Simulation summary

Crystal & Space group & System & Theory & Remark & Result \\
\hline
NbMoTe$_{4}$ & R3m, no. 160 & at a pressure of 1.5 GPa & HSE & - & calculated energy band gap 0.00 eV \\
InMgTiCl$_{6}$ & P312, no. 149 & - & SevenNet-l3i5 (machine-learned potential) & without LO-TO splitting & top zone-centre optical mode 281 cm⁻¹ \\
BeHgGeSe$_{4}$ & I-4, no. 82 & - & GGA-PBEsol & - & elastic stiffness c13 36.36 GPa; elastic stiffness c33 63.43 GPa; elastic stiffness c44 32.71 GPa; Poisson's ratio (Voigt–Reuss–Hill average) 0.276; longitudinal wave speed c$_{L}$ in a polycrystal 3.494 km s⁻¹; speed of sound (shear waves, polycrystal) 1.945 km s⁻¹ \\
LuSc5Se4S4 & P-1 & - & GGA-PBEsol & - & heat of formation -1.90 eV atom⁻¹ \\
Hf$_{2}$Zr$_{2}$C$_{3}$O & R-3m, no. 166 & at a pressure of 15 GPa & rev-vdW-DF2 & - & density of states N(E) averaged over approximately E$_{F}$ ± 0.2 eV 0.287 states/eV per atom \\
Ti$_{4}$NbMoNi$_{2}$ & P4/mmm, no. 123 & - & HSE & - & heat of formation -0.16 eV atom⁻¹ \\
SnAu2GeP4 & I-42m & - & HSE & - & calculated energy band gap 0.00 eV \\
ordered W$_{0.5}$Mo$_{0.5}$S$_{1.5}$Se$_{0.5}$ & - & two-dimensional structure, in-plane uniaxial ε = +1%, ⊥ shortest lattice translation & revTPSS & doubtful & electron affinity (EA) 4.28 eV \\